Within DD-r²SCANH with spin-orbit coupling, gamma-Ag2WO4 in Fd-3m is found to have a lowest direct band-to-band transition energy minus band gap in DD-r2SCANH of 0.00 eV.
Sc4TaRu5(215) surface in P4/mmm was studied in DFT (r2SCAN), where its WF equals 3.68 eV.
Within DFT (r2SCAN), ScNb3O9(100) surface in P2_1/m is found to have a VBM depth below vacuum of 8.24 eV.
Within r²SCAN+rVV10, CuMgGaTe3 in C222_1 is found to have a bulk modulus K of 50 GPa.
The (101) surface of CaAuGa in Pnma was studied in DFT (r2SCAN), where its surface energy equals 0.74 J/m2.
Zn2SiO4 phase IV was studied in DFT (r2SCAN), where its calculated density equals 4.59 g/cm^3, its formation energy with respect to competing phases equals 45 meV atom⁻¹ and its cohesive energy (E_coh) equals 4.93 eV atom⁻¹. Experimentally, Zn2SiO4 (willemite, R-3) has a density of 4 g/cm³ (specific gravity of mineral).
Within r²SCAN with the gap of HSE06, with independent particles, Mg2CdTe3 in Cc is found to have a maximum principal long-wavelength index of refraction of 2.39 and a single-oscillator energy E0 of 5.3 eV.
Within DFT (r2SCAN), Cr2Rh2N in P4/mmm is found to have a volume of 12.2 Å^3/atom.
Ag2HgSiTe4 in I-4 was studied in r²SCAN+rVV10, where its calculated density equals 6.38 g/cm^3, its formation energy with respect to competing phases equals 10 meV atom⁻¹ and its cohesive energy (E_coh) equals 2.84 eV atom⁻¹.
Ba2BiInS5(110) surface in Cmc2_1 was studied in r²SCAN+rVV10, where its surface energy equals 0.74 J/m2.
Zr5Sn3B in P6_3/mcm was studied in DFT (r2SCAN), where its volume equals 20.5 Å^3/atom.
Within DFT (r2SCAN), gamma2-AuZn3 is found to have an E_f of -0.18 eV atom⁻¹. In experiments on AuZn3 (Pm-3n), the formation enthalpy is -93.8 kJ/mol, or -0.243 eV/atom (298 K).
Pr2Ti2O5S2 in I4/mmm was studied in r²SCANh (remark: 4f levels left out), where its calculated smallest valence-to-conduction band separation at the same k-point equals 1.93 eV and its calculated Eg (with SOC) equals 1.85 eV.
Within DFT (r2SCAN), ordered MgTe0.75Se0.25 in P-4m2 is found to have an E_f of -1.15 eV atom⁻¹.
ordered Hg0.5Zn0.5Te in I-42d was studied in AMSET without the carriers' screening of phonons (r²SCAN's bands fitted to HSE06's, with spin-orbit coupling), where its S (AMSET, ne = 10¹⁹ cm⁻³, T = 900 K) equals -136 μV K⁻¹, its 1/τ_POP (electrons, pure crystal, 900 K) equals 78.3 per ps and its fraction of electron scattering due to polar phonons in the pure crystal at 900 K equals 94 %.
Ca2ZrO4 in Pbca was studied in hybrid DFT (HSE06), where its calculated band-gap energy equals 5.55 eV.